First-principles data

Task: estimate the PBEsol on HSE06 geometries result for W on C's site in C (Fd-3m) (charge 0, spin 1, about Td symmetry).
Answer: total spin-up minus spin-down population of the C atoms 0.76 electrons and total spin-up minus spin-down population of the W atoms 1.24 electrons

Task: estimate the PBEsol on HSE06 geometries result for O-site C neighboring In-site Sn in bixbyite indium(III) oxide (charge state 0, total spin 1/2, In site with CN = 6 (avg. In–O 2.18 Å), point group ≈ C1).
Answer: total spin-up minus spin-down population of the C atoms 0.64 electrons, total spin-up minus spin-down population of the In atoms 0.07 electrons, total spin-up minus spin-down population of the O atoms 0.29 electrons and total spin-up minus spin-down population of the Sn atoms 0.00 electrons

Task: estimate the PBEsol on HSE06 geometries result for O-site C neighboring Ga-site Mg in beta-gallium(III) oxide (C2/m, no. 12) (charge: 0 e, spin: 1/2, sites: O (CN = 3, mean d(O–Ga) = 1.91 Å) and Ga (CN = 6, mean d(Ga–O) = 2.00 Å), approx. symmetry: C1).
Answer: total spin-up minus spin-down population of the C atoms 0.65 electrons, total spin-up minus spin-down population of the Ga atoms 0.05 electrons, total spin-up minus spin-down population of the Mg atoms 0.03 electrons and total spin-up minus spin-down population of the O atoms 0.26 electrons

Q: What does DD-PBE0 on HSE06 geometries give for O-site C neighboring Zr-site La in HZO (HfZrO4) (Pc, no. 7) (spin-1/2 center of approximate C1 symmetry in the 0 charge state, on the O site bonded to 1 Hf and 2 Zr (mean bond length 2.11 Å), polar o-phase, Hf and Zr ordered on alternate (001) planes)?
A: The total spin-up minus spin-down population of the C atoms is 0.68 electrons, the total spin-up minus spin-down population of the Hf atoms is 0.01 electrons, the total spin-up minus spin-down population of the La atoms is 0.02 electrons, the total spin-up minus spin-down population of the O atoms is 0.25 electrons and the total spin-up minus spin-down population of the Zr atoms is 0.04 electrons.